Computed values

1. β-Si3N4(0001) with mixed OH/NH termination (6.0 and 6.0 groups per nm², respectively), reaction O-[C4H12NSi]* + Ru(EtCp)2 → O-Ru(EtCp)* + [C4H12NSi]EtCp (Ru(EtCp)2 = bis(ethylcyclopentadienyl)ruthenium) at a full inhibitor layer of bis(dimethylamino)dimethylsilane (bound by SiMe2(NMe2)2 + H* → SiC4H12N* + C2H7N; 2.0 per nm²), 1.50 nm² supercell: HSE06-D3(BJ)//r²SCAN+rVV10 (remark: not checked against measurements; from a constrained structure, not a true saddle; the slab has a lower form) transition-state energy (relative to the separated reactants) 8.15 eV, activation barrier (from the adsorbed state) 8.82 eV
2. a-SiO2 with an OH site density of 4.1 sites/nm², reaction Ru(tmm)(CO)3 → Ru(tmm)(CO)2* + CO (Ru(tmm)(CO)3 = tricarbonyl(trimethylenemethane)ruthenium) at a full inhibitor layer of CF3COOH (bound by CF3COOH + OH* → C2O2F3* + H2O; 3.4 per nm²), 1.45 nm² supercell: ωB97M-V//r²SCAN+rVV10 (remark: not checked against measurements; an unconfirmed saddle; one patch of a glass that a learned potential made; the slab has a lower form) transition-state energy (relative to the separated reactants) 1.38 eV, activation barrier (from the adsorbed state) 2.01 eV, shift of the transition-state energy by the inhibitor (inhibited less uninhibited surface, each at its best site) 0.55 eV
3. bare Ru(0001), reaction Ta(NMe2)5 → C10H29N5Ta* + H* (by C-H scission; Ta(NMe2)5 = pentakis(dimethylamido)tantalum) at a full inhibitor layer of bis(dimethylamino)dimethylsilane (bound by SiMe2(NMe2)2 → SiC6H17N2* + ½ H2; 1.9 per nm²), less one molecule per cell,, 1.57 nm² cell: rev-vdW-DF2//r²SCAN+rVV10 (remark: not checked against measurements) transition-state energy (relative to the separated reactants) -0.50 eV, activation barrier (from the adsorbed state) 0.54 eV, shift of the transition-state energy by the inhibitor (inhibited less uninhibited surface, each at its best site) 0.96 eV, reaction energy (from the separated reactants to the adsorbed products) -1.05 eV
4. clean W(110), reaction HfCp(OMe)3 → C8H13HfO3* + H* (by C-H scission; HfCp(OMe)3 = (cyclopentadienyl)trimethoxohafnium) at a full inhibitor layer of (dimethylamino)trimethylsilane (bound by SiMe3(NMe2) → SiC5H14N* + ½ H2; 2.0 per nm²), less one molecule per cell,, 1.48 nm² supercell: optB88-vdW//r²SCAN+rVV10 (remark: not checked against measurements) transition-state energy (relative to the separated reactants) -1.79 eV, activation barrier (from the adsorbed state) 1.11 eV, shift of the transition-state energy by the inhibitor (inhibited less uninhibited surface, each at its best site) 0.65 eV
5. a-HfO2 with an OH site density of 6.7 sites/nm², reaction O-H* + HfCp(NMe2)3 → O-Hf(C5H5)(NMe2)2* + HNMe2 (HfCp(NMe2)3 = (cyclopentadienyl)tris(dimethylamido)hafnium) at a full inhibitor layer of trimethoxy(propyl)silane (bound by Si(nPr)(OMe)3 + H* → SiC5H13O2* + CH4O; 2.5 per nm²), less one molecule per cell,, 1.19 nm² supercell: HSE06-D3(BJ)//r²SCAN+rVV10 (remark: not checked against measurements; one patch of a glass that a learned potential made) transition-state energy (relative to the separated reactants) 0.49 eV, activation barrier (from the adsorbed state) 1.62 eV, shift of the transition-state energy by the inhibitor (inhibited less uninhibited surface, each at its best site) 2.23 eV, reaction energy (from the separated reactants to the adsorbed products) -0.26 eV, reaction energy (from the separated reactants to the separated products) -0.41 eV
6. amorphous Al2O3 with 7.2 OH per nm², reaction RuCpEt(CO)2 → Ru(C5H5)Et(CO)* + CO (RuCpEt(CO)2 = dicarbonyl(cyclopentadienyl)(ethyl)ruthenium), 1.11 nm² cell: rev-vdW-DF2//r²SCAN+rVV10 (remark: r2SCAN+rVV10 missed its lab check on barriers; one patch of a glass that a learned potential made; the slab has a lower form) transition-state energy (relative to the separated reactants) 1.30 eV